Q: What does HSE06 on r2SCAN geometries give for an O atom (neighbours Ga at 1.86 Å (which has 4 O), Ga at 1.86 Å (3 O), Zn at 2.00 Å (4 O); 2.9 Å from the defect) at an O vacancy (charge +1; the missing O was bonded to 2 Ga and 1 Zn; nearest metals Ga at 1.7 Å, Ga at 1.9 Å, Zn at 2.6 Å, Zn at 2.8 Å and Ga at 3.3 Å) in amorphous gallium zinc oxide with an atomic Ga:Zn ratio of 1:1 (remark: a learned potential made the glass; it may ionize in a larger cell; this form is never the stable one in HSE06)?
A: The integrated s spin density within the atom's PAW sphere is 0.009 electrons and the p-electron spin moment of the atom within its PAW sphere is 0.071 electrons.

Q: What does r2SCAN meta-GGA give for an In atom (bonded to 6 O; 3.99 Å from the defect) at an O vacancy holding two H (charge 0; as two H on metals; the missing O was bonded to 3 In and 1 Zn; nearest metals In at 1.8 Å, Zn at 2.0 Å, In at 2.2 Å, In at 2.6 Å and Ga at 3.5 Å) in amorphous form of InGaZnO4 (remark: such values missed their lab check, which had only other elements; a learned potential made the glass; includes a lasting rearrangement of the glass)?
A: The quadrupole coupling constant C_Q of ¹¹⁵In is -290 MHz and the quadrupolar asymmetry is 0.89.

Q: What does HSE06-D3(BJ)//r2SCAN+rVV10 with a ωB97M-V cluster correction give for the reaction N-H* + InMe3 → N-InMe2* + CH4 (first ligand exchange) on NH2-terminated α-cristobalite SiO2(101) (4.9 groups per nm²) (calculated in a cell of 1.63 square nanometers) (remark: not checked against measurements; the surface is metastable, as it has a lower form)?
A: The pre-reaction adsorption energy (negative = energetically favorable) is -1.19 eV, the reaction energy from separated reactants to separated products is -1.17 eV, the energy of reaction with all products still adsorbed, relative to the isolated reactants is -1.39 eV and the energy change on desorption of the product molecule (adsorbed → gas) is 0.22 eV.

Q: What does ωB97M(2) with measured sublimation enthalpies give for the reaction Ru(acac)2(CO)2(g) → Ru(s) + Hacac(g) + 3 CH2CO(g) + CO(g) (Hacac: acetylacetone (enol), acac: acetylacetonate) (remark: the same calculation in ωB97M-V missed its lab check)?
A: The ΔH_r at 298 K is 5.00 eV.

Q: What does r2SCAN+rVV10 give for one H atom on free-standing monolayer h-BN with a four-atom hole (one N and its three neighbours) whose 6 rim atoms are replaced by O (at its landing spot on the sheet)?
A: The total magnetization is 1 μB.

Task: estimate the harmonic transition-state theory on r2SCAN+rVV10//rev-vdW-DF2 result for the reaction Ir(cyclo[CH2CHCHCHCHCH])(MeCp)* → Ir(MeCp)* + cyclo[CH2CHCHCHCHCH]* on Ir(211) (remark: the same calculation in rev-vdW-DF2 missed its lab check on barriers; a pose with a barely broken bond is lower; an earlier saddle may be higher).
Answer: log10 k_fwd (s⁻¹) at 200 °C 13.0, log10 k_fwd (s⁻¹) at 300 °C 13.1 and log10 k_fwd (s⁻¹) at 400 °C 13.1

Task: estimate the r2SCAN meta-GGA result for a freestanding 1.74-nm-thick (111)-oriented thin film of cobalt disilicide (CoSi2) in #225 (atomic layers: 17, termination: Si on both faces, as-cut spacing to next Si layer: 1.53 Å).
Answer: geometry-optimised interlayer separation (layers 1 and 2 from the top) 1.428 Å, geometry-optimised interlayer separation (layers 2 and 3 from the top) 0.856 Å and geometry-optimised interlayer separation (layers 3 and 4 from the top) 0.840 Å

Task: estimate the harmonic transition-state theory on rev-vdW-DF2 result for the surface reaction BH3(ads) + Cl(ads) → BH2(ads) + HCl(ads) on Mo(110) bearing 5.3 preadsorbed Cl per nm² (1.12 nm² of surface per periodic cell) (remark: this method missed its lab check on clean surfaces' barriers; the layer rearranges into a higher form than its reference, and a lower one may exist).
Answer: log10(k_f/s⁻¹) at 200 °C, per site at unit coverages -6.8, log10(k_f/s⁻¹) at 300 °C, per site at unit coverages -3.1 and log10(k_f/s⁻¹) at 400 °C, per site at unit coverages -0.5

Task: estimate the transition-state theory on r2SCAN+rVV10 result for the reaction NH2* + H* → NH3(g) (recombinative desorption) at two neighbouring top atoms (Sc-NH2 and Ga-H) on otherwise H-covered GaN(0001) (H on three top atoms in four, 1.05 nm² cell) (remark: this method missed its lab check on barriers; the products lie above the transition state; the surface rearranged as it relaxed).
Answer: log10 of the rate constant in s⁻¹ at 700 °C 2.7, log10 of the rate constant in s⁻¹ at 900 °C 4.7 and log10 of the rate constant in s⁻¹ at 1100 °C 6.0

Task: estimate the HSE06 at r2SCAN's lattice result for N on O's site in HfSiO4 in I41/amd (charge 0, Cs symmetry, atom: the defect's N, with 1 Si and 2 Hf as neighbours).
Answer: highest single-atom vibrational wavenumber with all other atoms frozen 892 cm^-1

Q: What does r2SCAN meta-GGA give for HfO2, polar orthorhombic phase (Pca21) ((101) thin film under -3% epitaxial strain, equal biaxial, single-domain, Cartesian 1 along the longest lattice vector, 3 along +P with fluorite as the zero of polarization) (remark: not checked against measurements)?
A: The effective piezoelectric coefficient d33,f of a clamped film along the film normal is -7.41 pm/V.

Q: What does CCSD(T)//ωB97X-D3(BJ) give for the gas-phase reaction e + MoCl2(CO)2 → MoCl(CO)2 + Cl⁺ + 2e (remark: not checked against measurements; a ground state's spin is unsure)?
A: The thermodynamic threshold energy at 0 K is 16.86 eV.

Q: What does r2SCAN meta-GGA give for ZrO2:Sr (Pca2₁, 3.12% cation-site substitution, 1.56% of O sites vacant for charge balance) (ε = -1% (biaxial), (001) film, Zr31SrO63 SQS supercell, uniform P reversal, spacer and polar layers trading places) (remark: not checked against measurements)?
A: The polarization switching barrier is 47.5 meV per formula unit, the relative energy of the reversed state (initial state = 0, dopants not redistributed) is 23.4 meV per formula unit and the half of the polarisation reversal 2P_s along the c-axis is 50.3 μC cm⁻².

Task: estimate the DD-r2SCAN result for the P–F complex (PC–FC) in 4H-silicon carbide (charge-state-specific ground-state geometry) (remark: not checked against measurements).
Answer: min eig(P_ij), elastic dipole tensor, q = +1, E_F − E_VBM = 0 (positive for expansion) 6.0 eV, P_2 (principal elastic dipole components ordered P_1 ≤ P_2 ≤ P_3, positive = expansive), q = +1, E_F = E_VBM 26.9 eV and maximum principal elastic dipole, charge +1, E_F − E_VBM = 0 (positive for expansion) 40.6 eV

Q: What does HSE06 on r2SCAN geometries give for an O atom (bonded to 2 Ga and 1 Zn; to 2 In, 1 Ga and 1 Zn without the defect; 2.32 Å from the defect) at interstitial H (charge -1; as H on metal; nearest metals In at 1.9 Å, In at 1.9 Å, Ga at 2.7 Å, Zn at 3.0 Å and Zn at 3.0 Å) in amorphous 3:1:1 indium-gallium-zinc oxide (remark: such values missed their lab check; a learned potential made the glass; usually not the lowest form at this charge; includes a lasting rearrangement of the glass)?
A: The ¹⁷O QCC (C_Q) is 5.19 MHz.

Task: estimate the DFT (PBEsol) result for an adsorbed rhodium cluster of 5 atoms on clean α-Al2O3(0001) (unreacted with the surface) (remark: the same calculation in r2SCAN+rVV10 missed its lab check; the flat form isn't level).
Answer: energy of the heaped or upright form less the flat-lying form 0.26 eV

Q: What does r2SCAN meta-GGA give for interstitial O in amorphous In-Ga oxide (In:Ga = 1:1) (mean over sites) (remark: a learned potential made the glass; not checked against measurements, and a related check on crystals missed; the RPA puts such levels lower in energy)?
A: The (0/-2) level's depth below the conduction band minimum is 0.82 eV.

Task: estimate the rev-vdW-DF2 result for Ni(111) with adsorbed SiHCl (remark: this method missed its lab check; some starts fell apart, so it may be short-lived).
Answer: formation energy (gas-phase references: SiH4, HCl, H2) -2.10 eV

Q: What does transition-state theory on optB88-vdW//r2SCAN+rVV10 give for the reaction [C5H13O2Si]* + Ru(tmm)(CO)3 → [C5H13O2Si]Ru(tmm)(CO)2* + CO (Ru(tmm)(CO)3 = tricarbonyl(trimethylenemethane)ruthenium) at a full inhibitor layer of trimethoxy(propyl)silane (bound by Si(nPr)(OMe)3 + H* → SiC5H13O2* + CH4O; 2.3 per nm²) on hydroxylated ZrO2(-111) in the monoclinic phase, with 4.5 bridging OH/nm² (lateral cell area 1.33 nm², under 10 Pa of gas) (remark: not checked against measurements; from a constrained structure, not a true saddle; the final products' energy is unknown; with estimated vibrations)?
A: The log10(net TOF / s⁻¹) at 150 °C, without competing reactions is -48.4, the log10(net TOF / s⁻¹) at 250 °C, without competing reactions is -39.3 and the log10(net TOF / s⁻¹) at 350 °C, without competing reactions is -33.0.

Q: What does r2SCAN+rVV10 give for GeCl4 on bare C54-phase TiSi2(001) (coverage 0.64 per nm², reacted: split into Ge (on Si) and 4 × Cl (on Ti), 4 Ge-Cl bonds opened) (remark: the thin slab distorts; the surface is metastable, as it has a lower form)?
A: The nonlocal dispersion contribution to the adsorption energy is -0.54 eV.

Task: estimate the HISS result for a regular In-O bond near the interface of amorphous HfO2 on amorphous In2O3 (0.5 Å into the amorphous In2O3 from interface 1, total charge 0, reaction: among the atoms of In-O + H2, a step that breaks In-O, In-O, In-O, In-O, In-O, In-O and H-H and forms In-O, In-O, In-O, In-H, In-H, In-O, In-O, In-O and O-H) (remark: one path at one site in one model; a more direct path may be much lower; may include a change elsewhere in the stack; not checked against measurements).
Answer: energy of the transition state with respect to the neutral site plus free H2 2.00 eV

Q: What does HSE06 hybrid DFT give for Se at the O position (SeO) in bixbyite indium sesquioxide in #206 (charge-state-specific ground-state geometry) (remark: not checked against measurements)?
A: The ε(+2/0) − E_VBM at ΔV/V = -1.5% (hydrostatic) is 1.689 eV, the ε(+2/0) − E_VBM at ΔV/V = +1.5% (hydrostatic) is 1.692 eV, the thermodynamic transition level +2/0 above the valence band edge for -2% biaxial strain on (001), in the most stable defect orientation is 1.757 eV, the thermodynamic transition level +2/0 above the valence band edge for +2% biaxial strain on (001), in the most stable defect orientation is 1.715 eV, the (+2/0) charge transition level above the VBM at -1% strain under uniaxial stress along [110], most favorable defect orientation is 1.697 eV and the (+2/0) charge transition level above the VBM at +1% strain under uniaxial stress along [110], most favorable defect orientation is 1.682 eV.

Q: What does HSE06 on r2SCAN geometries give for an O atom (bonded to 1 In and 2 Ga at 1.89 to 2.17 Å) in amorphous 2:1:1 indium-gallium-zinc oxide (no defects, quench #5) (remark: such values missed their lab check; a learned potential made the glass)?
A: The ¹⁷O QCC (C_Q) is 5.93 MHz.

Q: What does LAK ΔSCF on r2SCAN geometries give for an O atom (bonded to 2 Hf at 1.92 to 1.96 Å with an angle of 110°; 2.4 Å into the monoclinic HfO2(001) from the electrode's outer plane) in a stack of monoclinic HfO2(001) film with TaC(001) top and bottom electrodes (remark: atoms' shifts narrowly missed their lab check; one small model of the interface; the shift's zero is unsure by a few tenths of an eV)?
A: The core-level shift (CLS) of O 1s from its mean binding energy in (001)-oriented monoclinic HfO2 between 3 and 5.5 Å from the metal is -0.92 eV.